## bare Ru(10-10), etch step HCl(g) → Cl (on 2 Ru) + H (on 3 Ru) (HCl breaking its H-Cl bond), 0.92 nm² cell
r2SCAN+rVV10 results
remark: not checked against measurements; its electronic state is in doubt; r2SCAN+rVV10's magnetism here may be an artefact
reaction energy (from the separated reactants to the product): -2.45 eV

## amorphous InZnO_x (In/Zn = 1/3), In atom (bonded to 5 O at 2.07 to 2.16 Å), pristine, quenched model 2
DFT-r2SCAN results
remark: such values missed their lab check, which had only other elements; a learned potential made the glass
quadrupole coupling C_Q of ¹¹⁵In: 100 MHz
field-gradient asymmetry η: 0.59

## the gas-phase dissociative ionization e⁻ + SnH(OMe) → SnH⁺ + OCH3 + 2 e⁻
B2GP-PLYP-D3(BJ)//ωB97X-D3(BJ) results
remark: not checked against measurements
thermochemical threshold energy at 0 K: 10.59 eV

## gaseous InCl3(CO)⁺, doublet, cation of: carbonyltrichloroindium
ωB97X-D3(BJ) results
largest Cl-In-Cl angle: 139 degrees

## V_O+H complex in a-InGaO with In:Ga = 1:2, charge +1, H coordinated by 2 Ga (1.63 Å, 1.74 Å), nearest-neighbour O of H at 2.28 Å
DFT-r2SCAN results
remark: a learned potential made the glass; this method's wavenumbers just missed their lab check
highest harmonic wavenumber of H: 1786 cm-1
Bader charge of H: -0.48 e

## an extra Tl atom in amorphous SiO2, mean over cells' lowest sites
DFT-r2SCAN results
remark: not checked against measurements; a learned potential made the glass; a charge between them is left out, as it didn't stay on the guest; inside a band
transition level above valence band (+3/+1): -1.39 eV

## solid Sc(C5H7O3)3 (C5H7O3 has SMILES COC(=O)C=C(C)[O-]), molecular solid, P1̄, 2 f.u. per primitive cell, assumed isostructural with the aluminum analogue
PBE0-D4//rev-vdW-DF2 results
remark: the same calculation in rev-vdW-DF2 missed its lab check on differences between like compounds
static sublimation energy (no vibrations): 125.0 kJ/mol
sublimation enthalpy at 298 K (estimated as the static energy minus 2RT): 120.0 kJ/mol
D4 dispersion part of the static sublimation energy: 133.6 kJ/mol

## pristine RuAl (110) facet, As atom (bonded to 3 H, and to Ru of the surface) of intact adsorbed AsH3, surface coverage 1.00 nm⁻²
r2SCAN ΔSCF on r2SCAN+rVV10 geometries results
remark: its lab check passed, but had no case like this; its calibration, in a metal, may not carry over; at best metastable, as a reacted form is lower
core-level As 3d5/2 binding energy (from the Fermi level, calibrated to one measured line): 42.42 eV

## half-Heusler MgPtSb
DFT-HSE06 results
remark: not checked against measurements
ballistic conductance per area (across the (001) plane): 0.655 ×10¹⁵ S/m²
ballistic conductance per area (across the (110) plane): 0.638 ×10¹⁵ S/m²
ballistic conductance per area (across the (111) plane): 0.670 ×10¹⁵ S/m²
ballistic conductance per area (mean over all planes): 0.655 ×10¹⁵ S/m²

## reaction MoHCp(CO)3* → MoCp(CO)3* + H* on Mo(110)
rev-vdW-DF2 results
remark: it probably has a faster way to split
Mo-H distance in the transition state (breaking bond): 2.08 Å
magnitude of the transition state's imaginary frequency (rigid slab): 382 cm-1
net Bader charge on the adsorbate in the transition state: -2.78 e
zero-point correction to the forward barrier: -0.04 eV

## hydrogenated amorphous silicon carbonitride (a-SiCN:H, 39 at.% H, Si₃₆N₂₂C₂₈H₅₄ cell), one triplet O2 molecule, migration bottleneck in a single cell, within a ring of 13 Si, 10 C and 3 N, nearest atom of the unperturbed glass 1.84 Å from the center, O–H the shortest contact at 2.18 Å
r2SCAN+rVV10 results
remark: the glass is a bond-switching model; the search can miss sites where the gas takes an electron or reacts
length of the hop over the barrier: 5.7 Å
largest net move of an atom of the glass in the hop over the barrier: 0.1 Å
barrier of that single hop from its shallower side (at coarser settings): 0.46 eV
barrier of that single hop from its deeper side (at coarser settings): 0.52 eV

## OsO₂F₂⁺ formation from gas-phase OsO₃F₂ (e⁻ + OsO₃F₂ → OsO₂F₂⁺ + O + 2e⁻)
r2SCAN-D4//ωB97X-D3(BJ) results
remark: not checked against measurements
thermochemical threshold energy at 0 K: 14.23 eV

## interstitial fluorine in amorphous In₂O₃, site where it relaxes to a fluoride ion in charge state -1, F coordinated to two In atoms at 2.12 and 2.14 Å, E_F at the CBM, relative to ½F₂
DFT-r2SCAN results
remark: a learned potential made the glass; not checked against measurements; one site in one model; includes a lasting rearrangement of the glass
formation energy (charge -1): -2.66 eV

## Si dangling bond (backed by one Ge, one O and one Si) near the interface of HfO₂/SiO₂ on Si₀.₅Ge₀.₅(001) strained to Si, 0.6 Å below interface 1 on the Si₀.₅Ge₀.₅ side, top SiO₂/Si₀.₅Ge₀.₅(001) interface
DFT-HSE06 results
remark: one site in one model; one charge is only metastable; this method failed its lab check on Si and SiC
transition level above valence band of Si0.5Ge0.5 (0/-1): 0.83 eV
transition level below conduction band of Si0.5Ge0.5 (0/-1): -0.09 eV
transition level above valence band of amorphous SiO2 (0/-1): 5.32 eV
transition level below conduction band of amorphous SiO2 (0/-1): 2.16 eV
transition level above valence band of amorphous HfO2 (0/-1): 4.53 eV
transition level below conduction band of amorphous HfO2 (0/-1): 1.02 eV

## m-HfO₂(1̄11)-supported In_5 cluster (bare support), lowest-lying isomer found, unreacted with the support
r2SCAN+rVV10 results
remark: this method missed its lab check; a larger cell may hold a lower, longer shape; the flat form isn't level
binding energy per atom against isolated adatoms (positive if bound): 0.54 eV
energy to detach one atom as an isolated adatom: 0.89 eV
binding energy per atom against free atoms (positive if bound): 2.08 eV
energy to split into adsorbed clusters of 3 and 2 atoms: 1.05 eV

## amorphous 5:1:6 indium-gallium-zinc oxide, O atom (bonded to 2 In and 2 Zn; 3.50 Å from the defect) at an O vacancy (charge +2; the missing O was bonded to 1 In and 3 Zn; nearest metals Zn at 1.8 Å, Zn at 2.4 Å, Zn at 2.5 Å, Zn at 2.9 Å and In at 3.2 Å)
LAK on r2SCAN geometries results
remark: such values missed their lab check; a learned potential made the glass
quadrupole coupling C_Q of ¹⁷O: 3.09 MHz

## R-type (parallel) bilayer InSe sliding from the AbbA BccB state to the AbbA CaaC state, vertical pressure P_z = 0.5 GPa, site labels in bottom-up order, uppercase anions
DFT (LDA) results
remark: the same calculation in r2SCAN+rVV10 missed its lab check
width of a shear domain wall (Frenkel-Kontorova model): 2.86 nm

## gas-phase DEA reaction LaCl₃(PH₃) + e⁻ → LaCl₂(PH₃)⁻ + Cl
ωB97M-V//ωB97X-D3(BJ) results
remark: not checked against measurements; a ground state's spin is unsure
thermochemical threshold energy at 0 K: 4.63 eV

## Cu(100), with half a layer of Cl in fourfold hollows (c(2×2)), reaction BuSH → SBu* + H* (by S-H scission, on the surface's metal atoms; BuSH = butanethiol), 1.01 nm² periodic slab, gas held at 10 Pa
transition-state theory on r2SCAN+rVV10 results
remark: this method missed its lab check on sticking probabilities; assumes that the H is carried off; other bonds change too; with estimated vibrations
log10 of the net rate per site in s⁻¹, ignoring competing reactions (150 °C): -15.2
log10 of the net rate per site in s⁻¹, ignoring competing reactions (250 °C): -12.6
log10 of the net rate per site in s⁻¹, ignoring competing reactions (350 °C): -10.7
log10 of the net rate per site in s⁻¹, ignoring competing reactions (450 °C): -9.4

## InGaZnO₄ (amorphous, quench rate = 270 K/ps), O atom (bonded to 1 In, 1 Ga and 2 Zn at 1.89 to 2.37 Å), pristine, quenched model 5
LAK on r2SCAN geometries results
remark: such values missed their lab check; a learned potential made the glass; the sign means little, as η is near 1
quadrupole coupling C_Q of ¹⁷O: -1.52 MHz

## TS for inward diffusion of O at Si-terminated TaSi₂(101̄2), the most weakly bound atom of an adsorbed layer of 4.9 O atoms/nm² (5 per cell), with the others left on the surface, between its most stable site up to 2.15 Å deep and that 2.15 to 4.3 Å deep
rev-vdW-DF2 results
vibrational frequency of O in the fixed host (lower of two modes across the path): 534 cm⁻¹
vibrational frequency of O in the fixed host (higher of two modes across the path): 729 cm⁻¹

## an isolated pair of neutral W and Tl atoms, lowest electronic state found, classical scattering by the repulsive part of the potential, by centre-of-mass energy
scalar-relativistic ωB97M-V results
remark: not checked against measurements
momentum-transfer cross section (at 100 eV): 5.92 Å²
momentum-transfer cross section (at 300 eV): 3.85 Å²
momentum-transfer cross section (at 1000 eV): 2.27 Å²
momentum-transfer cross section (at 3000 eV): 1.33 Å²

## amorphous 3:1:1 indium-gallium-zinc oxide, O atom (bonded to 3 In and 1 Ga; 3.12 Å from the defect) at interstitial H (charge -1; as a hydroxyl; nearest metals In at 2.7 Å, In at 2.7 Å, In at 2.9 Å, In at 3.0 Å and Ga at 3.0 Å)
DFT-r2SCAN results
remark: not checked against measurements; a learned potential made the glass; metals trap two of the electrons, and in HSE06 such forms are almost never as stable as charge +1; without the cell's charged background, about 0.2 eV higher per unit of positive charge; with the core hole its sign may differ
initial-state O 1s binding-energy shift (relative to its element's mean in the defect-free film): -0.05 eV
initial-state O 1s binding-energy shift (relative to the same atom without the defect): 0.00 eV

## 8-layer stack of BN in Ab Bc Ca Ab Bc Ca Ab Bc stacking, sites labeled bottom to top, uppercase for anions and lowercase for cations
DFT (LDA) results
remark: not checked against measurements
valence band maximum relative to the vacuum above: -5.100 eV
conduction band minimum relative to the vacuum above: -1.809 eV